Computed values

With hybrid DFT (HSE06), we obtain for the (112̄0) surface of RhFrF₆ in R3̄ (12.0 Å thick film) (remark: doubtful: the cell isn't fully relaxed) an EA of 7.2 eV. With DFT (r2SCAN), we obtain for the (100) surface of Hg2Zn3Te5 in I-4m2 (6.6 Å film) an EA of 3.8 eV. With N12-SX, we obtain for the (010) surface of WLiNa₃O₅ in P1̄ (11.4 Å thick film) an EA of 1.2 eV. Calculations on the (110) surface of Gd2OS2 in P21/c (10.6 Å film) with DFT (PBEsol) yield an EA of 3.5 eV. Calculations on the (010) surface of ZnAg₂CaF₈ in C2/m (6.9 Å thick film) with hybrid DFT (HSE06) yield an EA of 8.4 eV. Calculations on a sheet of diindium pentatelluride in C2/m (2L) with r²SCAN+D3(BJ) yield an EA of 4.0 eV. With DFT-LDA, we obtain for the (112̄0) surface of Bi₂AlGa in R3m (9.0 Å thick film) an EA of 3.9 eV. Calculations on the (100) surface of Sr5Se4Te in I4/m (9.9 Å film) with DFT (PBEsol) yield an EA of 2.4 eV. With HISS, we obtain for the (10-10) surface of ZrMoN2 in P31m (6.0 Å film) an EA of 3.1 eV. Calculations on the (112̄0) surface of ScYCS in P6₃mc (8.9 Å thick film) with DFT (r2SCAN) yield an EA of 3.3 eV. Calculations on the (10-11) surface of ilmenite-type ZnGeO3 in R-3 (4.1 Å film) with DFT (r2SCAN) yield an EA of 3.9 eV. With DFT (r2SCAN), we obtain for a sheet of Hf3TiSe8 an EA of 5.4 eV. Calculations on the (100) surface of Al2S3 in C2/m (22.3 Å film) with DFT-LDA yield an EA of 4.7 eV. Calculations on the (100) surface of Ag2GeS2Se in Cmc21 (11.8 Å film) with hybrid DFT (HSE06) yield an EA of 4.1 eV. With HSEsol, we obtain for a neutral vacant copper site in a sheet of copper sulphate (24-atom simulation cell) an EA of 7.1 eV. With hybrid DFT (HSE06), we obtain for the (11-20) surface of BaIrPdO6 in P312 (5.2 Å film) (remark: doubtful) an EA of 5.5 eV. Calculations on the (010) surface of tellurium(IV) oxide in Fdd2 (10.6 Å thick film) with TM (remark: doubtful: the result may have an error that comes from the set-up or the analysis) yield an EA of 3.1 eV. With DFT (r2SCAN), we obtain for the (001) surface of AuSrP in P2₁3 (6.5 Å thick film) an EA of 3.4 eV. Calculations on the (311) surface of diamond cubic elemental silicon (H-terminated 9.8 Å slab) with hybrid DFT (HSE06) yield an EA of 3.5 eV. Calculations on the (11-20) surface of Y2CS in P63/mmc (3.7 Å film) with hybrid DFT (HSE06) yield an EA of 1.9 eV. Calculations on the (0001) surface of bismuth(III) fluoride in P3̄c1 (3.6 Å thick film) with DFT (PBEsol) yield an EA of 4.7 eV. Calculations on the (110) surface of LiYS2 in I41/amd (9.5 Å film) with DFT (PBEsol) yield an EA of 3.2 eV. Calculations on the (100) surface of MgCd2Hg2Te5 in Imm2 (9.2 Å film) with DFT (PBEsol) yield an EA of 4.1 eV. With TASK, we obtain for a sheet of SnCu₂Cl₆ in R3 (4L) (remark: doubtful) an EA of 4.3 eV.